We ran rev-vdW-DF2//r2SCAN+rVV10 on the reaction Hf(NO3)4 → HfN4O12* (with its ring open) at a full inhibitor layer of (dimethylamino)trimethylsilane (bound by SiMe3(NMe2) → SiC5H14N* + ½ H2; 1.9 per nm²) on Ru(0001) (clean surface) (surface cell area 1.57 nm²) (remark: not checked against measurements; from a constrained structure, not a true saddle; other bonds change too; the inhibitors move aside, over an unknown barrier; the top may be a constrained point on the way into the layer) and found that its energy of the transition state with respect to the separated reactants is -1.05 eV.
When the reaction O-[C3H9Si]* + MoOCl4 → O-MoOCl3* + [C3H9Si]Cl at a full inhibitor layer of (dimethylamino)trimethylsilane (bound by SiMe3(NMe2) + H* → SiC3H9* + C2H7N; 2.8 per nm²), less one molecule per cell, on non-crystalline SiO2 with 4.1 surface OH groups per square nanometer (surface cell area 1.45 nm²) is calculated with rev-vdW-DF2//r2SCAN+rVV10 (remark: not checked against measurements; from a constrained structure, not a true saddle; one patch of a glass that a learned potential made; the slab has a lower form), the energy of the transition state with respect to the separated reactants is 1.49 eV and the activation energy from the adsorbed state is 2.03 eV.
We ran optB88-vdW//r2SCAN+rVV10 on the reaction Hf(MeCp)2Me(OMe) → Hf(MeCp)2(OMe)* + Me* (Hf(MeCp)2Me(OMe) = methoxo(methyl)bis(methylcyclopentadienyl)hafnium) at a full inhibitor layer of acetic acid (bound by AcOH → C2H3O2* + ½ H2; 7.4 per nm²) on bare W(110) (1.48 nm² cell) (remark: not checked against measurements; from a constrained structure, not a true saddle) and found that its energy of the transition state with respect to the separated reactants is 6.32 eV and its change in transition-state energy due to the inhibitor (inhibited − uninhibited, most favorable site on each) is 8.73 eV.
We ran optB88-vdW//r2SCAN+rVV10 on the reaction N-H* + Hf(NMe2)4 → N-Hf(NMe2)3* + HNMe2 (Hf(NMe2)4 = tetrakis(dimethylamido)hafnium) at a full inhibitor layer of 2,2,6,6-tetramethyl-3,5-heptanedione (enol) (bound by Hthd + NH2* → C11H19O2* + NH3; 1.7 per nm²), less one molecule per cell, on NH2/NH-terminated amorphous Si3N4 (4.3 NH2/nm², 4.3 NH/nm²) (surface cell area 1.16 nm²) (remark: not checked against measurements; its edge-sharing tetrahedra may be unusually reactive; one patch of a glass that a learned potential made; the reference layer relaxed to a lower form; the slab has a lower form) and found that its energy of the transition state with respect to the separated reactants is -0.17 eV, its activation energy from the adsorbed state is 1.19 eV, its change in transition-state energy due to the inhibitor (inhibited − uninhibited, most favorable site on each) is 0.77 eV, its energy change of reaction from isolated reactants to adsorbed products is -1.08 eV and its overall reaction energy, separated reactants to separated products is -0.57 eV.
We ran optB88-vdW//r2SCAN+rVV10 on the reaction MoO2Cl2 → MoO2Cl* + Cl* at a full inhibitor layer of butylphosphonic acid (bound by BuPO3H2 → PC4H10O3* + ½ H2; 5.4 per nm²) on Cu(111) (clean surface) (surface cell area 1.48 nm²) (remark: not checked against measurements; from a constrained structure, not a true saddle; includes a rearrangement of the surface; the inhibitors move aside, over an unknown barrier; the top may be a constrained point on the way into the layer) and found that its energy of the transition state with respect to the separated reactants is 1.93 eV and its change in transition-state energy due to the inhibitor (inhibited − uninhibited, most favorable site on each) is 2.73 eV.
We ran HSE06-D3(BJ)//r2SCAN+rVV10 on the reaction [C4H9S]* + Hf(NEtMe)4 → NEtMe* + [C4H9S]Hf(NEtMe)3 (Hf(NEtMe)4 = tetrakis(ethylmethylamido)hafnium) at a full inhibitor layer of butanethiol (bound by BuSH + OH* → C4H9S* + H2O; 3.3 per nm²), less one molecule per cell, on non-crystalline HfO2 with 6.7 surface OH groups per square nanometer (surface cell area 1.19 nm²) (remark: not checked against measurements; an unconfirmed saddle; one patch of a glass that a learned potential made) and found that its energy of the transition state with respect to the separated reactants is 0.37 eV and its activation energy from the adsorbed state is 1.61 eV.
When the reaction Mo(NMe2)4 → Mo(NMe2)3* + NMe2* (Mo(NMe2)4 = tetrakis(dimethylamido)molybdenum) at a full inhibitor layer of (dimethylamino)trimethylsilane (bound by SiMe3(NMe2) → SiC5H14N* + ½ H2; 2.0 per nm²) on Mo(110) (clean surface) (surface cell area 1.54 nm²) is calculated with optB88-vdW//r2SCAN+rVV10 (remark: not checked against measurements; a structure isn't fully relaxed; the inhibitors move aside, over an unknown barrier; the top may be a constrained point on the way into the layer), the energy of the transition state with respect to the separated reactants is 2.87 eV and the change in transition-state energy due to the inhibitor (inhibited − uninhibited, most favorable site on each) is 6.70 eV.
We ran optB88-vdW//r2SCAN+rVV10 on the reaction O-H* + WCl5 → O-WCl4* + HCl at a full inhibitor layer of bis(dimethylamino)dimethylsilane (bound by SiMe2(NMe2)2 + H* → SiC4H12N* + C2H7N; 1.8 per nm²), less one molecule per cell, on non-crystalline Al2O3 with 7.2 surface OH groups per square nanometer (surface cell area 1.11 nm²) (remark: not checked against measurements; one patch of a glass that a learned potential made; the slab has a lower form) and found that its energy of the transition state with respect to the separated reactants is -1.31 eV, its activation energy from the adsorbed state is 0.61 eV, its change in transition-state energy due to the inhibitor (inhibited − uninhibited, most favorable site on each) is 0.09 eV, its energy change of reaction from isolated reactants to adsorbed products is -2.12 eV and its overall reaction energy, separated reactants to separated products is -1.63 eV.